formula & space group & system & functional & remark & defect formation enthalpy ΔH$_f$ [eV] \\
\hline
ScPdIn5 & P4/mmm & neutral Sc vacancy, 28-atom cell, from the pure elements & SevenNet-0 (machine-learned potential) & - & 1.15 \\
HfSnO$_4$ & Cmmm, No. 65 & neutral H in an interstitial position (H$_{\mathrm{i}}$), 48-atom supercell, elemental reference states & r2SCAN+D3(BJ) & - & 1.62 \\
Fe$_7$GaN$_2$ & Fm$\bar{3}$m, No. 225 & neutral N vacancy (V$_{\mathrm{N}}$), 40-atom supercell, elemental reference states & SCAN+rVV10 & doubtful: it includes the strain energy of another functional's geometry & 1.20 \\
Sr2AgCu3Sb4 & P-4m2 & neutral Cu vacancy (5-fold site), 30-atom cell, from the pure elements & SevenNet-l3i5 (machine-learned potential) & - & 0.04 \\
Co$_5$Ga$_3$ & Cmmm, No. 65 & neutral Ga vacancy (V$_{\mathrm{Ga}}$) (14-fold site), cobalt-rich, 32 atoms/cell & MACE-MPA-0 (machine-learned potential) & - & 1.86 \\
RhCo$_3$ & P6$_3$/mmc, No. 194 & neutral C in an interstitial position (C$_{\mathrm{i}}$), cobalt-rich, 24 atoms/cell & DFT (PBEsol) & - & 0.60 \\
Ga7P3As2Sb2 & Cm & neutral F interstitial, 42-atom cell, from the pure elements & SevenNet-0 (machine-learned potential) & - & -1.85 \\
BaPt$_2$Al$_2$ & P4/nmm, No. 129 & neutral Al-on-Pt antisite (Al$_{\mathrm{Pt}}$) (5-fold site), 30-atom supercell, elemental reference states & SevenNet-l3i5 (machine-learned potential) & - & 1.98 \\
Pd2AuIn & P4/mmm & neutral H interstitial, 32-atom cell, from the pure elements & r2SCAN+SOC & doubtful: it includes the strain energy of another functional's geometry & 0.36 \\
PtAu2 & I4/mmm & neutral Pt interstitial, 27-atom cell, Au-rich & DFT (PBEsol) & doubtful & 6.59 \\
Pd$_8$AuSn$_6$ & R$\bar{3}$, No. 148 & neutral interstitial Pd (Pd$_{\mathrm{i}}$), 30-atom supercell, elemental reference states & DFT (PBEsol) & - & -0.87 \\
BaCuAs & P6$_3$/mmc, No. 194 & neutral F in an interstitial position (F$_{\mathrm{i}}$), 24-atom supercell, elemental reference states & PET-MAD-S 1.6 (machine-learned potential) & - & -4.03 \\
ordered SnSSe$_{0.75}$Te$_{0.25}$ & Pm, No. 6 & neutral S vacancy (V$_{\mathrm{S}}$) (site 4 of 4), 24-atom supercell, elemental reference states & r2SCAN+D3(BJ) & - & 1.93 \\
ZrTaNb$_4$N$_6$ & P3m1, No. 156 & neutral Ta-on-Zr antisite (Ta$_{\mathrm{Zr}}$), 48-atom supercell, elemental reference states & DFT (PBEsol) & - & 1.25 \\
FeCoNiB$_3$ & Pm, No. 6 & neutral Co vacancy (V$_{\mathrm{Co}}$) (site 1 of 2), 48-atom supercell, elemental reference states & DFT (PBEsol) & doubtful & 1.78 \\
Ta$_5$NbC$_6$ & P$\bar{3}$m1, No. 164 & neutral C vacancy (V$_{\mathrm{C}}$) (site 2 of 3), 48-atom supercell, elemental reference states & DFT (PBEsol) & doubtful & 0.68 \\